r²SCAN+rVV10 gives (1,5-cyclooctadiene)dimethylplatinum adsorbed on α-cristobalite SiO2(101) with 4.9 single silanols per nm² (coverage 0.61 per nm², intact) a shortest bond from adsorbate Pt to surface H of 2.27 Å and a largest change in Pt-C bond length on adsorption of 0.040 Å.
transition-state theory on PBE0-D3(BJ) predicts that the gas-phase reaction Mo(NtBu)2(StBu)2 + H2 → Mo(NtBu)2H(StBu) + tBuSH (remark: not checked against measurements) has a log10 of the rate per molecule in s⁻¹ under 100 Pa of the co-reactant (200 °C) of -9.2, a log10 of the rate per molecule in s⁻¹ under 100 Pa of the co-reactant (300 °C) of -6.9 and a log10 of the rate per molecule in s⁻¹ under 100 Pa of the co-reactant (400 °C) of -5.2.
r²SCAN predicts that the nitrogen-on-oxygen substitutional defect in amorphous indium-gallium-zinc oxide (In:Ga:Zn molar ratio of 1:1:2) (at an O site originally bonded to Ga at 1.80 Å, Ga at 1.88 Å, Zn at 1.96 Å) (remark: a learned potential made the glass; not checked against measurements, and a related check on crystals missed; one site in one model) has a reaction energy of filling the O vacancy (negative if favourable) (from ½N2, charge 0 when empty and -1 when filled, Fermi level at the conduction band minimum) of -0.33 eV and a reaction energy of filling the O vacancy (negative if favourable) (from ½N2, charge +2 when empty and -1 when filled, Fermi level at the conduction band minimum) of -0.13 eV.
ωB97M-V//r²SCAN+rVV10 gives the reaction O-H* + Ti(OiPr)4 → O-Ti(OiPr)3* + iPrOH (first ligand exchange) on a-HfO2 with 6.7 OH/nm² (1.19 nm² cell) (remark: r2SCAN+rVV10 missed its lab check on barriers; one patch of a glass that a learned potential made) an overall barrier (largest rise from any state to a later one, desorption included) of 1.66 eV.
r²SCAN predicts that C on Si's site near the interface of nitrided SiO2 on 4H-SiC(11-20) (3.7 Å into the 4H-SiC from interface 2, at a site bonded to 4 C) (remark: one site in one model; shallow levels aren't counted) has a stable charge across the gap of 4H-SiC of 0.00 e.
r²SCAN+rVV10 gives a free-standing (011) slab of polar orthorhombic (Pca21) ZrO2 with 10 cation layers (polar axis c, bare, faces named by its polarization as cut) (remark: not checked against measurements; the film left that phase as it relaxed, and what it became depends on the search) an excess energy per surface area (mean of both faces, relative to the crystal) of 1.619 J/m², an energy relative to the bulk monoclinic (P21/c) phase of 417.0 meV per cation and a vacuum level at the polarization's positive face minus that at its negative face of 0.00 eV.
transition-state theory on ωB97M-V//PBE0-D3(BJ) predicts that the gas-phase reaction Ni(dmamp)2 + H2 → NiH(dmamp) + Hdmamp (dmamp: 1-dimethylamino-2-methyl-2-propoxo) (remark: not checked against measurements; the saddle lies below the separated products; a ground state's spin is unsure; spin-contaminated; the products need a change of spin; oxidative addition wasn't searched) has a log10 of the rate per molecule in s⁻¹ under 100 Pa of the co-reactant (200 °C) of -10.0, a log10 of the rate per molecule in s⁻¹ under 100 Pa of the co-reactant (300 °C) of -7.5 and a log10 of the rate per molecule in s⁻¹ under 100 Pa of the co-reactant (400 °C) of -5.7.
r²SCAN on r²SCAN+rVV10 geometries gives an N atom (in C6H18HfN3; bonded to 2 C and Hf, and to Mo of the surface) of reacted Hf(NMe2)4 (split into C6H18HfN3 (on Mo and O) and C2H6N (on Mo)) on Mo(110), with half a layer of O in threefold hollows (2×1) (coverage 0.89 per nm²) (remark: other products may be lower) a Bader charge of N (ground state) of -1.27 e, a Bader charge of N (with the core hole, counting its charge) of -1.20 e and an adsorbate's gain of Bader electrons with the core hole (which overstates the charge transfer) of 0.51.
B2GP-PLYP-D3(BJ)//ωB97X-D3(BJ) predicts that H atom loss on electron ionization of gaseous C2H5 leaving a rearranged CH3CH⁺ cation and 2 free electrons (parent molecule: ethyl radical) (remark: not checked against measurements) has a thermochemical threshold energy at 0 K of 11.80 eV.
scalar-relativistic ωB97M-V gives an isolated Na⁰–Lu⁰ atom pair (lowest electronic state found, spin-unrestricted) (remark: unlike r2SCAN's) a net number of unpaired spins (0.8 Å apart) of 2, a net number of unpaired spins (0.9 Å apart) of 2, a net number of unpaired spins (1 Å apart) of 2, a net number of unpaired spins (1.1 Å apart) of 2, a net number of unpaired spins (1.2 Å apart) of 2 and a net number of unpaired spins (1.3 Å apart) of 2.
transition-state theory on RPBE with r²SCAN+rVV10's prefactor gives an isolated Mo adatom on Mg(0001) (remark: the same calculation in r2SCAN+rVV10 missed its lab check on barriers; only a scale, as the barrier is under 3 kT) a rate per path of hopping in the easiest direction (25 °C) of 3e+11 s⁻¹, a rate per path of hopping in the easiest direction (100 °C) of 3.9e+11 s⁻¹, a rate per path of hopping in the easiest direction (250 °C) of 5.2e+11 s⁻¹ and a rate per path of hopping in the easiest direction (400 °C) of 6.1e+11 s⁻¹.
LAK on r²SCAN geometries predicts that an H atom (neighbours Ga at 1.56 Å (which has 3 O), Zn at 2.20 Å (4 O); nearest O at 2.50 and 2.63 Å) at an O vacancy holding one H (charge -1; as H on metal; the missing O was bonded to 2 Ga and 2 Zn; nearest metals Ga at 1.8 Å, Ga at 2.2 Å, Zn at 2.4 Å, Zn at 2.6 Å and Zn at 2.9 Å) in amorphous In-Ga-Zn oxide (In:Ga:Zn = 1:3:6) (remark: such values missed their lab check, which had only other elements; a learned potential made the glass; metals trap two of the electrons, and in HSE06 such forms are almost never as stable as charge +1) has a quadrupole coupling C_Q of ²H of 0.078 MHz and a field-gradient asymmetry η of 0.14.